Relaxed structures from a DFT study of Mg on Si's site in SiC (F-43m)

They can include metastable forms and reference structures, such as a clean host or a free molecule. Learned potentials proposed many of the starting structures, and made any amorphous part.

A periodic cell (C108MgSi107, net moment 2 μB), relaxed in HSE06:
216
Lattice="0 13.0701 0 -13.0701 0 0 0 0 13.0701" pbc="T T T"
Si -6.531 2.182 0.004
Si -4.357 4.357 0.007
Si -2.182 6.531 0.004
C -11.976 1.086 1.083
C -7.624 1.089 1.087
C -3.265 1.068 1.069
C -9.805 3.267 1.085
C -5.444 3.269 1.095
C -1.068 3.265 1.069
C -11.979 5.446 1.085
C -7.645 5.449 1.069
C -3.269 5.444 1.095
C -9.807 7.628 1.083
C -5.449 7.645 1.069
C -1.089 7.624 1.087
C -11.981 9.802 1.085
C -7.628 9.807 1.083
C -3.267 9.805 1.085
C -9.802 11.981 1.085
C -5.446 11.979 1.085
C -1.085 11.977 1.083
Si -13.066 2.172 2.173
Si -8.715 2.179 2.173
Si -4.335 2.171 2.172
Si -2.17 4.335 2.172
Si -10.892 4.357 2.175
Si -6.543 4.378 2.172
Si -13.068 6.534 2.173
Si -8.717 6.542 2.173
Si -4.378 6.543 2.172
Si -10.892 8.716 2.174
Si -6.541 8.717 2.173
Si -2.179 8.715 2.173
Si -13.067 10.891 2.174
Si -8.716 10.892 2.174
Si -4.357 10.892 2.175
Si -10.891 13.068 2.174
Si -6.534 13.068 2.173
Si -2.172 13.067 2.173
C -3.152 3.152 3.181
C -5.561 5.561 3.181
C -9.804 1.088 3.263
C -5.444 1.085 3.263
C -1.058 1.059 3.266
C -11.98 3.266 3.265
C -7.628 3.269 3.263
C -9.803 5.447 3.265
C -1.085 5.444 3.263
C -11.979 7.626 3.263
C -3.269 7.628 3.263
C -7.655 7.655 3.266
C -9.81 9.81 3.264
C -5.447 9.803 3.265
C -1.088 9.804 3.263
C -11.973 11.973 3.264
C -7.625 11.98 3.263
C -3.266 11.98 3.265
Si -6.564 2.149 4.335
Si -2.155 2.155 4.335
Mg -4.357 4.357 4.335
Si -6.558 6.558 4.335
Si -2.149 6.564 4.335
Si -13.059 8.724 4.35
Si -8.724 13.059 4.35
Si -10.892 2.177 4.354
Si -13.068 4.355 4.355
Si -8.715 4.358 4.355
Si -10.891 6.537 4.354
Si -8.727 8.727 4.353
Si -4.358 8.715 4.355
Si -10.892 10.892 4.353
Si -6.537 10.891 4.354
Si -2.176 10.892 4.354
Si -13.056 13.056 4.353
Si -4.355 13.068 4.355
C -11.976 1.084 5.446
C -7.643 1.07 5.45
C -3.258 1.08 5.444
C -9.803 3.267 5.445
C -1.08 3.258 5.444
C -11.98 5.446 5.445
C -7.633 5.455 5.444
C -9.807 7.629 5.446
C -5.455 7.633 5.444
C -1.07 7.643 5.45
C -11.977 9.806 5.446
C -7.629 9.808 5.446
C -3.267 9.804 5.445
C -9.806 11.977 5.446
C -5.446 11.98 5.445
C -1.084 11.976 5.446
C -5.597 3.116 5.601
C -3.116 5.597 5.601
Si -13.063 2.172 6.534
Si -8.721 2.176 6.535
Si -10.892 4.357 6.535
Si -13.062 6.537 6.535
Si -8.72 6.542 6.534
Si -10.892 8.716 6.535
Si -6.542 8.72 6.534
Si -2.176 8.721 6.535
Si -13.067 10.891 6.535
Si -8.716 10.892 6.535
Si -4.357 10.892 6.535
Si -10.891 13.068 6.535
Si -6.537 13.062 6.535
Si -2.171 13.063 6.534
Si -4.334 2.142 6.559
Si -2.142 4.334 6.559
Si -6.571 4.379 6.559
Si -4.379 6.571 6.559
C -9.804 1.086 7.626
C -5.45 1.07 7.641
C -1.086 1.086 7.625
C -11.978 3.265 7.625
C -7.644 3.263 7.641
C -3.263 3.263 7.627
C -9.806 5.449 7.625
C -5.45 5.45 7.627
C -1.069 5.45 7.641
C -11.979 7.627 7.626
C -7.628 7.628 7.625
C -3.263 7.644 7.641
C -9.804 9.804 7.625
C -5.448 9.806 7.625
C -1.086 9.804 7.626
C -11.98 11.98 7.625
C -7.627 11.98 7.626
C -3.265 11.978 7.625
Si -8.714 0 8.714
Si -10.891 2.176 8.715
Si -6.537 2.177 8.718
Si -2.171 2.171 8.719
Si -13.058 4.351 8.724
Si -8.725 4.362 8.724
Si -4.357 4.357 8.714
Si -10.893 6.537 8.715
Si -6.542 6.542 8.719
Si -2.176 6.537 8.718
Si -8.716 8.716 8.714
Si -4.362 8.725 8.724
Si 0.001 8.714 8.714
Si -10.892 10.892 8.714
Si -6.537 10.893 8.715
Si -2.176 10.891 8.715
Si -13.067 13.067 8.714
Si -4.351 13.058 8.724
C -11.979 1.087 9.802
C -7.625 1.088 9.803
C -3.266 1.087 9.804
C -9.805 3.266 9.805
C -5.445 3.268 9.8
C -1.087 3.266 9.804
C -11.978 5.447 9.805
C -7.626 5.448 9.804
C -3.268 5.446 9.8
C -9.804 7.626 9.802
C -5.448 7.627 9.804
C -1.088 7.626 9.803
C -11.981 9.803 9.802
C -7.626 9.804 9.802
C -3.266 9.805 9.805
C -9.803 11.981 9.802
C -5.447 11.978 9.805
C -1.087 11.979 9.802
Si -10.891 -0.001 10.891
Si -6.535 0.001 10.893
Si -13.067 2.175 10.892
Si -8.713 2.178 10.893
Si -4.355 2.178 10.894
Si -10.892 4.357 10.891
Si -6.535 4.358 10.894
Si -2.178 4.355 10.894
Si -8.716 6.538 10.892
Si -4.358 6.535 10.894
Si -0.001 6.535 10.893
Si -10.893 8.714 10.891
Si -6.538 8.716 10.892
Si -2.178 8.713 10.893
Si -8.714 10.893 10.891
Si -4.357 10.892 10.891
Si 0.001 10.891 10.891
Si -2.175 13.067 10.892
C -9.801 1.088 11.979
C -5.446 1.089 11.98
C -1.086 1.086 11.977
C -11.975 3.266 11.974
C -7.624 3.267 11.98
C -3.267 3.267 11.981
C -9.808 5.447 11.974
C -5.446 5.446 11.981
C -1.089 5.446 11.98
C -11.982 7.625 11.979
C -7.628 7.628 11.977
C -3.267 7.624 11.98
C -9.804 9.804 11.978
C -5.447 9.808 11.974
C -1.088 9.801 11.979
C -11.98 11.98 11.978
C -7.625 11.982 11.979
C -3.266 11.975 11.974
Si -8.713 0.001 13.068
Si -10.891 2.177 13.067
Si -2.174 2.174 13.068
Si -13.063 4.355 13.062
Si -8.72 4.359 13.062
Si -10.892 6.537 13.067
Si -6.539 6.539 13.068
Si -8.715 8.715 13.067
Si -4.359 8.721 13.062
Si 0 8.713 13.068
Si -10.892 10.892 13.067
Si -6.536 10.893 13.067
Si -2.177 10.891 13.067
Si -13.068 13.068 13.067
Si -4.354 13.063 13.062

A periodic cell (C108MgSi107, charge -1, net moment 1 μB), relaxed in HSE06:
216
Lattice="0 13.0701 0 -13.0701 0 0 0 0 13.0701" pbc="T T T"
Si -13.064 0.006 0.007
Si -4.354 -0.001 -0.001
Si -10.891 2.179 0.007
Si -8.717 4.353 0.002
Si -0.001 8.716 -0.001
Si -2.176 10.894 0.002
C -11.978 1.093 1.093
C -7.596 1.089 1.06
C -3.267 1.088 1.087
C -9.801 3.269 1.088
C -5.442 3.268 1.083
C -1.11 3.27 1.067
C -7.623 5.447 1.085
C -3.271 5.45 1.084
C -11.981 5.474 1.06
C -9.802 7.628 1.083
C -5.446 7.625 1.085
C -1.093 7.629 1.084
C -11.982 9.803 1.087
C -7.62 9.799 1.084
C -3.267 9.803 1.086
C -9.8 11.96 1.067
C -5.441 11.977 1.084
C -1.088 11.982 1.09
Si -10.862 0.001 2.179
Si -2.17 0.006 2.183
Si -13.069 2.208 2.179
Si -8.706 2.151 2.165
Si -4.355 2.178 2.177
Si -10.919 4.365 2.165
Si -6.533 4.355 2.172
Si -2.179 4.362 2.174
Si -8.715 6.538 2.172
Si -4.356 6.538 2.174
Si -0.005 6.536 2.173
Si -10.892 8.715 2.177
Si -6.533 8.715 2.174
Si -2.178 8.716 2.177
Si -13.064 10.9 2.183
Si -8.709 10.891 2.174
Si -4.354 10.892 2.177
Si -6.534 13.066 2.173
C -9.679 0.989 3.166
C -12.081 3.392 3.166
C -5.446 1.088 3.265
C -1.084 1.092 3.27
C -7.619 3.266 3.258
C -3.268 3.269 3.266
C -5.444 5.448 3.263
C -9.804 5.452 3.258
C -1.117 5.474 3.267
C -11.982 7.625 3.265
C -7.622 7.627 3.263
C -3.275 7.632 3.265
C -9.802 9.803 3.266
C -5.438 9.796 3.265
C -1.09 9.803 3.265
C -11.978 11.986 3.27
C -7.596 11.953 3.267
C -3.267 11.98 3.265
Mg -10.916 2.154 4.332
Si -8.688 4.382 4.329
Si -0.012 4.365 4.328
Si -6.525 6.545 4.35
Si -8.706 13.058 4.328
Si -4.355 0 4.356
Si 0.001 0.001 4.385
Si -6.537 2.177 4.354
Si -2.17 2.179 4.356
Si -4.355 4.357 4.354
Si -10.893 6.533 4.354
Si -2.189 6.545 4.353
Si -8.713 8.716 4.354
Si -4.357 8.714 4.354
Si 0 8.715 4.356
Si -10.891 10.9 4.356
Si -6.525 10.881 4.353
Si -2.184 10.886 4.358
C -7.619 1.081 5.444
C -3.268 1.088 5.446
C -5.445 3.267 5.444
C -1.09 3.269 5.447
C -3.27 5.448 5.446
C -11.989 5.452 5.444
C -7.607 5.464 5.447
C -9.803 7.625 5.444
C -5.443 7.627 5.446
C -1.094 7.628 5.446
C -11.982 9.803 5.446
C -7.622 9.8 5.446
C -3.274 9.796 5.446
C -9.801 11.98 5.447
C -5.442 11.976 5.446
C -1.11 11.96 5.447
C -12.081 0.989 5.569
C -9.645 3.425 5.602
Si -4.355 2.177 6.534
Si -0.012 2.151 6.542
Si -6.53 4.357 6.534
Si -2.176 4.353 6.53
Si -8.713 6.54 6.534
Si -4.357 6.535 6.534
Si -0.005 6.538 6.532
Si -10.893 8.716 6.534
Si -6.535 8.714 6.534
Si -2.181 8.714 6.535
Si -8.717 10.894 6.53
Si -4.356 10.889 6.535
Si -0.003 10.891 6.539
Si -10.919 13.058 6.542
Si -6.533 13.065 6.532
Si -2.179 13.067 6.539
Si -8.688 2.151 6.559
Si -10.919 4.382 6.56
C -9.804 1.081 7.629
C -5.444 1.086 7.625
C -11.989 3.266 7.629
C -7.607 3.27 7.641
C -3.27 3.269 7.626
C -5.446 5.447 7.625
C -1.092 5.447 7.624
C -9.8 5.464 7.641
C -11.984 7.627 7.625
C -7.623 7.625 7.625
C -3.27 7.624 7.624
C -9.801 9.8 7.626
C -5.446 9.801 7.624
C -1.094 9.799 7.627
C -7.623 11.978 7.624
C -3.271 11.976 7.627
C -1.117 1.089 7.651
C -11.981 11.953 7.651
Si -10.893 2.177 8.71
Si -6.525 2.172 8.722
Si -2.189 2.175 8.722
Si -8.714 4.357 8.717
Si -4.357 4.357 8.712
Si -0.005 4.355 8.715
Si -10.898 6.545 8.722
Si -6.535 6.535 8.712
Si -2.18 6.535 8.712
Si -8.714 8.714 8.712
Si -4.357 8.713 8.713
Si -0.003 8.715 8.715
Si -10.895 10.881 8.722
Si -6.535 10.89 8.712
Si -2.179 10.891 8.714
Si -8.715 13.065 8.715
Si -4.356 13.067 8.715
Si -0.005 13.066 8.713
C -11.982 1.088 9.802
C -7.622 1.086 9.804
C -3.275 1.088 9.809
C -9.803 3.267 9.802
C -5.443 3.269 9.804
C -1.094 3.268 9.805
C -11.984 5.448 9.804
C -7.623 5.447 9.802
C -3.27 5.447 9.801
C -9.802 7.627 9.804
C -5.446 7.624 9.801
C -1.092 7.625 9.802
C -11.983 9.796 9.809
C -7.623 9.801 9.801
C -3.269 9.801 9.803
C -9.802 11.976 9.805
C -5.446 11.978 9.802
C -1.093 11.977 9.806
Si -10.892 0 10.893
Si -2.178 -0.001 10.893
Si -8.713 2.177 10.893
Si -4.357 2.177 10.891
Si 0 2.178 10.893
Si -10.893 4.357 10.893
Si -6.535 4.357 10.891
Si -2.181 4.358 10.891
Si -8.714 6.535 10.891
Si -4.357 6.535 10.89
Si -0.003 6.538 10.892
Si -10.893 8.714 10.891
Si -6.535 8.713 10.89
Si -2.179 8.714 10.892
Si -8.712 10.889 10.891
Si -4.356 10.891 10.892
Si -0.001 10.892 10.893
Si -6.533 13.067 10.892
C -9.802 1.088 11.98
C -5.438 1.088 11.973
C -1.09 1.088 11.98
C -11.982 3.269 11.98
C -7.622 3.269 11.977
C -3.274 3.269 11.974
C -9.801 5.448 11.977
C -5.446 5.447 11.978
C -1.094 5.45 11.976
C -11.983 7.632 11.973
C -7.623 7.624 11.978
C -3.269 7.625 11.978
C -9.801 9.796 11.974
C -5.445 9.801 11.978
C -1.091 9.803 11.981
C -11.982 11.98 11.98
C -7.62 11.976 11.976
C -3.267 11.979 11.981
Si -6.525 2.175 13.059
Si -2.184 2.181 13.063
Si -4.356 4.358 13.067
Si -0.003 4.362 13.069
Si -10.895 6.545 13.059
Si -6.535 6.535 13.067
Si -2.179 6.537 13.068
Si -8.712 8.714 13.067
Si -4.356 8.714 13.068
Si -10.889 10.886 13.063
Si -6.533 10.891 13.068
Si -8.709 13.067 13.069

A periodic cell (C108MgSi107, charge -2), relaxed in HSE06:
216
Lattice="0 13.0701 0 -13.0701 0 0 0 0 13.0701" pbc="T T T"
Si 0 -0.001 -0.001
Si -10.899 2.175 0.007
Si -2.17 2.181 0.007
Si 0.001 4.357 -0.001
Si -6.532 6.543 0.007
Si -2.178 6.535 0
Si -8.714 8.713 -0.001
Si -4.356 8.714 -0.001
Si 0 8.713 -0.001
Si -10.892 10.891 0
Si -6.538 10.884 0.007
C -11.988 1.088 1.095
C -7.625 1.088 1.089
C -3.265 1.087 1.09
C -9.805 3.269 1.09
C -5.445 3.268 1.089
C -1.082 3.269 1.095
C -11.981 5.448 1.088
C -7.626 5.448 1.09
C -3.263 5.449 1.092
C -9.804 7.624 1.088
C -5.444 7.631 1.095
C -1.088 7.625 1.089
C -11.982 9.801 1.089
C -7.625 9.795 1.095
C -3.265 9.802 1.088
C -9.806 11.977 1.092
C -5.444 11.978 1.09
C -1.089 11.979 1.088
Si -10.892 -0.001 2.178
Si -6.535 0 2.177
Si -2.178 -0.001 2.177
Si -8.713 2.178 2.177
Si -4.357 2.178 2.177
Si 0 2.178 2.177
Si -10.892 4.357 2.177
Si -6.535 4.356 2.177
Si -2.178 4.357 2.178
Si -8.714 6.535 2.177
Si -4.356 6.535 2.178
Si 0 6.535 2.177
Si -10.891 8.713 2.177
Si -6.535 8.713 2.177
Si -2.178 8.713 2.177
Si -8.714 10.891 2.178
Si -4.356 10.891 2.177
Si 0 10.892 2.177
C -9.805 1.087 3.265
C -5.445 1.088 3.266
C -1.082 1.088 3.26
C -11.988 3.269 3.26
C -7.625 3.268 3.266
C -3.265 3.269 3.265
C -9.806 5.449 3.263
C -5.444 5.448 3.265
C -1.089 5.448 3.267
C -11.982 7.625 3.266
C -7.625 7.631 3.26
C -3.265 7.624 3.267
C -9.804 9.802 3.267
C -5.444 9.795 3.26
C -1.088 9.801 3.266
C -11.981 11.979 3.267
C -7.626 11.978 3.265
C -3.263 11.977 3.263
Si -10.899 2.181 4.348
Si -2.17 2.175 4.348
Si -6.538 6.543 4.348
Si -6.532 10.884 4.348
Si -8.708 0.005 4.362
Si 0.001 -0.001 4.356
Si -6.535 2.178 4.366
Si -8.716 4.359 4.357
Si -4.362 4.351 4.362
Si 0 4.357 4.356
Si -10.892 6.535 4.355
Si -2.18 6.533 4.358
Si -8.714 8.714 4.356
Si -4.356 8.713 4.356
Si 0 8.713 4.356
Si -10.89 10.893 4.358
Si -2.178 10.891 4.355
Si -4.354 13.067 4.357
C -11.983 1.087 5.442
C -7.625 1.088 5.445
C -3.241 1.09 5.419
C -9.829 3.266 5.419
C -5.445 3.268 5.445
C -1.087 3.269 5.442
C -11.984 5.449 5.441
C -3.267 5.446 5.445
C -7.623 5.472 5.419
C -9.806 7.628 5.441
C -5.444 7.626 5.442
C -1.089 7.624 5.443
C -11.981 9.802 5.443
C -7.626 9.8 5.442
C -3.263 9.799 5.441
C -9.803 11.98 5.445
C -5.447 11.954 5.419
C -1.085 11.977 5.441
Si -10.885 0.005 6.54
Si -6.506 -0.001 6.534
Si -4.356 2.149 6.534
Si -8.714 2.207 6.534
Si 0 2.178 6.535
Si -10.89 4.359 6.531
Si -6.564 4.357 6.534
Si -2.184 4.351 6.54
Si -8.716 6.533 6.531
Si -4.362 6.528 6.54
Si 0 6.535 6.534
Si -10.892 8.714 6.534
Si -6.535 8.713 6.535
Si -2.178 8.713 6.534
Si -8.708 10.898 6.54
Si -4.354 10.893 6.531
Si 0.001 10.891 6.534
Si -2.18 13.067 6.531
C -5.334 0.977 7.512
C -7.736 3.379 7.512
C -9.802 1.088 7.623
C -1.089 1.088 7.623
C -11.981 3.268 7.623
C -3.268 3.268 7.623
C -5.445 5.445 7.623
C -1.087 5.448 7.622
C -9.829 5.472 7.624
C -11.988 7.631 7.622
C -7.625 7.624 7.623
C -3.265 7.626 7.622
C -9.805 9.8 7.622
C -5.445 9.802 7.623
C -1.082 9.795 7.622
C -11.983 11.978 7.622
C -7.625 11.981 7.623
C -3.241 11.954 7.624
Si -8.714 -0.001 8.741
Si -4.356 -0.001 8.684
Si 0 0 8.713
Si -10.881 2.178 8.713
Mg -6.535 2.178 8.712
Si -2.188 2.178 8.713
Si -8.714 4.357 8.684
Si -4.356 4.357 8.741
Si 0 4.356 8.713
Si -10.899 6.543 8.71
Si -6.535 6.524 8.713
Si -2.17 6.543 8.715
Si -8.713 8.713 8.713
Si -4.357 8.713 8.713
Si 0 8.713 8.713
Si -10.899 10.884 8.715
Si -6.535 10.902 8.713
Si -2.17 10.884 8.71
C -11.981 1.088 9.803
C -3.267 1.088 9.802
C -9.802 3.268 9.802
C -1.089 3.268 9.803
C -11.983 5.448 9.804
C -7.625 5.445 9.802
C -3.241 5.472 9.801
C -9.805 7.626 9.804
C -5.445 7.624 9.803
C -1.082 7.631 9.803
C -11.988 9.795 9.803
C -7.625 9.802 9.803
C -3.265 9.8 9.804
C -9.829 11.954 9.801
C -5.445 11.981 9.802
C -1.087 11.978 9.804
C -7.736 0.977 9.913
C -5.334 3.379 9.913
Si -6.564 -0.001 10.891
Si -2.184 0.005 10.886
Si -8.714 2.149 10.891
Si -4.356 2.207 10.891
Si 0 2.178 10.89
Si -10.885 4.351 10.886
Si -6.506 4.357 10.891
Si -2.18 4.359 10.894
Si -8.708 6.528 10.886
Si -4.354 6.533 10.894
Si 0.001 6.535 10.891
Si -10.892 8.713 10.891
Si -6.535 8.713 10.89
Si -2.178 8.714 10.891
Si -8.716 10.893 10.894
Si -4.362 10.898 10.886
Si 0 10.891 10.891
Si -10.89 13.067 10.894
C -9.829 1.09 12.006
C -5.445 1.088 11.98
C -1.087 1.087 11.983
C -11.983 3.269 11.983
C -7.625 3.268 11.98
C -3.241 3.266 12.006
C -9.803 5.446 11.98
C -1.085 5.449 11.984
C -5.447 5.472 12.006
C -11.981 7.624 11.982
C -7.626 7.626 11.983
C -3.263 7.628 11.984
C -9.806 9.799 11.984
C -5.444 9.8 11.983
C -1.089 9.802 11.982
C -11.984 11.977 11.984
C -7.623 11.954 12.006
C -3.267 11.98 11.981
Si -4.362 0.005 13.063
Si -6.535 2.178 13.059
Si -8.708 4.351 13.063
Si -4.354 4.359 13.068
Si -10.89 6.533 13.067
Si -2.18 10.893 13.067
Si -8.716 13.067 13.068
